Calculated properties

Crystal & Symmetry & System & Method & m_e* [m_0] \\
\hline
ScCu₂InO₄ & C2/m & ε_[001] = -0.75%, uniaxial & GLLB-SC & 0.52 \\